First-principles data

At the transition-state theory on optB88-vdW//r²SCAN+rVV10 level, ethanethiol adsorbed on amorphous HfO$_{2}$ surface with an OH density of 6.7 nm⁻² (1.19 nm² cell, gas at 10 Pa) (remark: not checked against measurements; one patch of a glass that a learned potential made) shows a log10 of the fractional coverage of physisorbed or chemisorbed intact molecules in equilibrium with the gas at 250 °C, not counting reactions of -4.0.
At the ωB97X-D3(BJ) level, gaseous OsI4⁺ (doublet, cation of: osmium tetraiodide) (remark: the ion may have a lower form) shows a charge on the Os atom from Hirshfeld population analysis (HPA) of 0.17 e, a Hirshfeld charge per I atom of 0.21 e, a net Hirshfeld spin population at the Os site of 0.55 and a per-atom I Hirshfeld spin population of 0.11.
At the ωB97M-V//ωB97X-D3(BJ) level, the W(C$_{2}$H$_{4}$)(CO)$_{3}$ + CO dissociation channel of the isolated W(C$_{2}$H$_{4}$)(CO)$_{4}$ molecule (remark: not checked against measurements) shows a D_0 of 1.85 eV.
At the B2GP-PLYP-D3(BJ)//ωB97X-D3(BJ) level, the gas-phase dissociative ionization e⁻ + SiMe(NMe2)2 → Si(NMe2)2 + CH3⁺ + 2 e⁻ (remark: not checked against measurements) shows a thermochemical reaction threshold ΔE(0 K) of 11.48 eV.
At the LC-ωPBE-D3(BJ)/SMD//B3LYP-D4 level, aqueous Si–N cleavage of the Si(NHSiH$_{3}$)$_{2}$F-NHSiH$_{3}$ cluster model of SiN_x with water as the reactant and NH$_{3}$ as the promoter (3 further explicit waters, etchant at 1 mol/L, associative path) (remark: this method missed its lab check; the change with temperature is unreliable; a lower path may exist; ωB97M-V's Si-N barriers are far below those from measured etch rates) shows a log10 of the per-bond transition state theory rate in s⁻¹ at 80 °C in 1 M etchant of 3.6.
At the HSE06 ΔSCF on r²SCAN+rVV10 geometries level, an N atom (bonded to 2 C and Zr, and to Ga of the surface) of intact adsorbed Zr(NMe2)4 on bare amorphous InGaZnO4 (coverage 0.86 per nm²) (remark: its lab check passed, but had no case like this; one small patch, and a learned potential made the glass; partly dissociated, with a bond stretched by over 18%) shows a binding energy E$_{b}$ of the nitrogen 1s level with respect to the vacuum level of the surface without adsorbates (calibrated to one measured line) of 404.12 eV.
According to harmonic transition-state theory on RPBE//rev-vdW-DF2, the reaction SiH2SiH2* → 2 SiH2* on Si-terminated IrSi(011) (axes b < a < c) (remark: an adsorbate has partly split; a pose with a barely broken bond is lower) has a log10 k$_{f}$(200 °C) in s⁻¹ of 7.3, a log10 k$_{f}$(300 °C) in s⁻¹ of 8.3 and a log10 k$_{f}$(400 °C) in s⁻¹ of 8.9.
According to PBEsol ΔSCF on r²SCAN+rVV10 geometries, a surface O atom (bonded to Si, and to Al of the adsorbate; 0.9 Å below the adsorbate-free surface's top heavy atom) beside reacted AlEt3 (split into C4H10Al (on O) and C2H5 (on Si)) on dried a-SiO$_{2}$ with strained, exposed Si atoms and 1.4 free OH groups per nm² (coverage 0.69 per nm²) (remark: its lab check passed, but had no case like this; one small patch, and a learned potential made the glass; the surface is metastable, as it has a lower form; other products may be lower) has a binding energy E$_{b}$ of the oxygen 1s level with respect to the vacuum level of the surface without adsorbates (calibrated to one measured line) of 536.92 eV and a binding energy offset of the oxygen 1s photoemission peak from the substrate's own peak of -1.26 eV.
According to LAK + defect scattering theory, boron in an interstitial position in platinum silicide (PtSi) in Pnma, orthorhombic (remark: not checked against measurements; the crystal distorts easily, so it may depend on the cell; a host atom left its site as it relaxed; another form has nearly the same energy) has an orientationally averaged specific residual resistivity (dilute limit) of 36.9 μΩ cm per at.%.
At the HSE06 level, an O vacancy with added H near the interface of orthorhombic Hf0.5Zr0.5O2(100) on amorphous SiO2 (0.7 Å into the orthorhombic Hf0.5Zr0.5O2 from interface 1) (remark: one site in one model; the passivant doesn't stay bonded at the defect; its depth differs with its charge; this method missed its lab check) shows an isotropic hyperfine coupling constant A$_{iso}$ of the 91Zr nucleus with the most spin density, charge state +2 of -194.7 MHz.
According to ωB97X-D3(BJ), gaseous Zn(CH2SiMe3)Cl (name: chloro(trimethylsilylmethyl)zinc) has an E$_{ZPE}$ of 3.796 eV.
According to RPBE, a substitutional ruthenium dopant in fcc nickel (remark: this method missed its lab check) has an elastic dipole P, with P$_{ij}$ = P δ$_{ij}$ (positive for expansion of the host) of 4.2 eV.
At the PBEsol (partly with r²SCAN force constants) + T-matrix and Boltzmann transport level, Rh on C's site in C in Fd-3m (charge +1, no free-carrier scattering, 1e20 defects/cm³) (remark: the same calculation in r2SCAN missed its lab check on dopants that give free carriers; from a small supercell, whose images affect the defect strongly) shows an average inverse relaxation time for phonon-defect scattering at 4 THz (mass term only) of 4.4 ns⁻¹, an average inverse relaxation time for phonon-defect scattering at 6 THz (mass term only) of 63 ns⁻¹, an average inverse relaxation time for phonon-defect scattering at 8 THz (mass term only) of 810 ns⁻¹, an average inverse relaxation time for phonon-defect scattering at 12 THz (mass term only) of 110 ns⁻¹, an average inverse relaxation time for phonon-defect scattering at 16 THz (mass term only) of 62 ns⁻¹ and an average inverse relaxation time for phonon-defect scattering at 24 THz (mass term only) of 80 ns⁻¹.
According to HISS, a C vacancy near the interface of SiO2 on 4H-SiC(11-20) (5.3 Å into the 4H-SiC from interface 2, at a site bonded to 4 Si) (remark: one site in one model; the same calculation in HSE06 missed its lab check) has an E(+2/+1) − E$_{V}$ in terms of the 4H-SiC valence band edge of 1.90 eV, an E(+1/0) − E$_{V}$ in terms of the 4H-SiC valence band edge of 1.96 eV and an E(0/-2) − E$_{V}$ in terms of the 4H-SiC valence band edge of 3.22 eV.
At the r²SCAN+rVV10 level, layered hexagonal (held flat) Al0.67Sc0.33N with B on 16.7% of the cation sites (clamped to the wurtzite phase's (0001) plane at -3% biaxial strain, one quasi-random Al24Sc16B8N48 cell) shows an effective coordination number of aluminum of 3.5, a mean bond length of aluminum atoms of 1.840 angstrom, an effective coordination number of scandium of 4.0, a mean bond length of scandium atoms of 2.052 angstrom, an effective coordination number of boron of 2.9 and a mean bond length of boron atoms of 1.488 angstrom.
At the LAK on r²SCAN geometries level, an In atom (bonded to 6 O; 3.38 Å from the defect) at interstitial H (charge -1; as a hydroxyl; nearest metals In at 2.4 Å, In at 2.5 Å, In at 2.8 Å, In at 2.9 Å and In at 2.9 Å) in amorphous In-Ga-Zn oxide (In:Ga:Zn = 4:1:1) (remark: such values missed their lab check, which had only other elements; a learned potential made the glass; it may ionize in a larger cell; metals trap two of the electrons, and in HSE06 such forms are almost never as stable as charge +1; includes a lasting rearrangement of the glass; the sign means little, as η is near 1) shows a ¹¹⁵In quadrupolar coupling constant C_Q of 147 MHz.
At the PBEsol on HSE06 geometries level, Ge on Si's site next to a vacancy of Si in diamond cubic Si in Fd-3m (charge +1, spin 1/2, about Cs symmetry, nucleus: Si with 4 Si at 2.35 to 2.36 Å, 3.84 Å from the atom with the most spin) (remark: sensitive to the k-mesh; the isotropic part lacks core polarization) shows an isotropic hyperfine constant a(²⁹Si) of -21.8 MHz and an anisotropic ²⁹Si hyperfine constant b (A∥ = a + 2b) of -4.22 MHz.
According to LDA, orthorhombic perovskite calcium hafnate has a static k value (at 0 K) of 28.8.
At the r²SCAN+rVV10//rev-vdW-DF2 level, adsorbed SiF$_{3}$CH$_{3}$ on the Si-terminated (011) surface of MnP-type RhSi (axis convention b < a < c) (remark: the same calculation in rev-vdW-DF2 missed its lab check on binding energies) shows a harmonic free energy of adsorption at 10 Pa and 200 °C of 0.75 eV, a harmonic free energy of adsorption at 10 Pa and 300 °C of 0.97 eV and a harmonic free energy of adsorption at 10 Pa and 400 °C of 1.19 eV.
According to harmonic transition-state theory on optB88-vdW//rev-vdW-DF2, the reaction Sc(MeCp)3* → Sc(cyclo[C(CH2)CHCHCHCH])(MeCp)2* + H* on Al/Sc-terminated Al3Sc(111) (remark: the same calculation in rev-vdW-DF2 missed its lab check on barriers) has a log10 k$_{f}$(200 °C) in s⁻¹ of 1.9, a log10 k$_{f}$(300 °C) in s⁻¹ of 3.9, a log10 k$_{f}$(400 °C) in s⁻¹ of 5.3 and a log₁₀ of the surface reaction probability per collision from the gas phase at 300 °C of -0.8.
According to ωB97M-V//PBE0-D3(BJ), the gas-phase reaction Al2Cl6 → 2 AlCl3 (remark: not checked against measurements) has a Δ$_{diss}$H(298 K) of 129.2 kJ/mol.
According to CCSD(T)//ωB97M-V, the gas-phase reaction AlBr3 + H2S → AlBr2(SH) + HBr (remark: not checked against measurements; the saddle lies below the separated products; the barrier from the reactants' complex may be much higher) has an enthalpy of activation at 298 K (one step, relative to separated reactants) of 20.1 kJ/mol.
At the r²SCAN+rVV10 level, one CO2 molecule in a-SiOCN (11 at.% H, Si$_{40}$O$_{40}$N$_{18}$C$_{10}$H$_{14}$ supercell) (at one cell's lowest site, centred 2.93 Å from the nearest atom of the undisturbed glass, closest contact O to H 2.40 Å) (remark: not checked against measurements; the glass is a bond-switching model; for the intact gas, which may also react with the glass) shows an energy of solution from the gas phase (negative if energetically favourable) of -0.54 eV and a change in zero-point energy on dissolution of 0.02 eV.
At the r²SCAN level, ZrO$_{2}$ in the monoclinic P21/c phase with cation-site fractions of 12.5% Gd and 6.25% Si and a compensating O-site vacancy fraction of 3.12% (stress-free, one quasi-random Zr26Gd4Si2O62 cell) (remark: not checked against measurements; the polar phase is strongly distorted) shows a ΔE relative to the polar Pca2_1 phase of -6.8 meV per formula unit.
At the r²SCAN level, O on C's site in 4H-SiC in P63mc (4H polytype, hexagonal (h) C site, neutral, O relaxed off the site) (remark: rough, as a distortion around the defect is nearly unstable) shows an O–Si stretching force constant for the nearest Si among the neighbors of O and of its initial site of 11.7 eV/Å², an O–Si bond-stretching force constant k (2nd closest Si among the neighbours of O and of its original site) of 8.6 eV/Å², an O–Si stretching force constant for the 3rd nearest Si among the neighbors of O and of its initial site of -1.1 eV/Å² and an O–Si bond-stretching force constant (4th closest Si atom among the neighbours of O and of its original site) of 2.8 eV/Å².
According to r²SCAN, a Ga atom (bonded to 4 O; 2.41 Å from the defect) at interstitial H (charge +1; as a hydroxyl; nearest metals Ga at 2.4 Å, In at 2.6 Å, In at 2.9 Å, In at 2.9 Å and In at 3.1 Å) in amorphous In-Ga-Zn-O (In:Ga:Zn = 3:2:1) (remark: not checked against measurements; a learned potential made the glass; includes a lasting rearrangement of the glass; without the cell's charged background, about 0.2 eV higher per unit of positive charge; with the core hole its sign may differ) has a Ga 1s binding energy shift in the initial-state approximation, relative to the Ga mean in the pristine film of 0.18 eV and an initial-state gallium 1s core-electron binding energy minus that of the same atom without the defect of 0.26 eV.
At the PBEsol level, rutile-type TiO$_{2}$ with 2 substitutional Al on the Ti sublattice and 1 vacancy on the O sublattice per 8-formula-unit cell (lowest arrangement found, stress-free, space group Cm, the ideal rutile cell's axes a ≤ b) (remark: not checked against measurements; a lower form of the rutile cell exists; undoped rutile TiO2 comes out much too soft; includes local shifts around the defects) shows an avg. Ti polar shift ∥ a of 0.043 angstrom, a site-averaged Ti polar displacement δ$_{b}$ of 0.043 angstrom, a mean Ti polar displacement ⟨u$_{c}$⟩ of 0.045 angstrom and an ionic contribution to the polarization based on formal charges of 13.7 μC/cm2.
According to optB88-vdW//rev-vdW-DF2, Ti(CH$_{3}$CH(CH$_{3}$)OH)(NH)* → Ti(NH)* + CH$_{3}$CH(CH$_{3}$)OH* on the N/Ti-terminated TiN(100) surface (remark: the same calculation in rev-vdW-DF2 missed its lab check) has a transition-state energy relative to the adsorbed reactant of 0.91 eV.
At the r²SCAN+rVV10 level, tris(dimethylamino)silane adsorbed on clean Cu(111) (0.88 nm² cell) shows a supercell dipole moment change due to adsorption, positive when the positive end points to the vacuum of 0.97 e Å, a Δφ on adsorption of -1.97 eV, a zero-point vibrational energy correction to E$_{ads}$ of 0.01 eV and a harmonic adsorption entropy at 250 °C and 1 bar of -210 J/(mol K).
According to harmonic transition-state theory on rev-vdW-DF2, the reaction SiH3OC(CH3)(CHC(CH3)(O))* → SiH2OC(CH3)(CHC(CH3)(O))* + H* on Pt(111) (remark: this method missed its lab check on barriers; it probably has a faster way to split; the saddle is mainly another motion than the bond's breaking) has a log10 of the reverse rate constant in s⁻¹ at 300 °C, per site at unit coverages of -3.1 and a log₁₀ of the surface reaction probability per collision from the gas phase at 300 °C of 0.0.
According to B2GP-PLYP-D3(BJ)//ωB97X-D3(BJ), gaseous AlCl2(OH) (name: dichloro(hydroxo)aluminium) (remark: not checked against measurements) has a VIE of 11.93 eV, an adiabatic ionization energy (AIE) of 11.19 eV, an adiabatic electron affinity of 0.87 eV and a vertical electron detachment energy of the anion of 2.20 eV.
At the HSE06-D3(BJ)//r²SCAN+rVV10 level, the reaction butanal → C4H7O* + H* (as an enolate) on hydroxylated monoclinic ZrO$_{2}$ (-111) surface with a bridging OH density of 4.5 nm⁻² (1.33 nm² cell) (remark: r2SCAN+rVV10 missed its lab check on barriers; includes a rearrangement of the surface) shows an activation energy from the adsorbed state of 0.52 eV.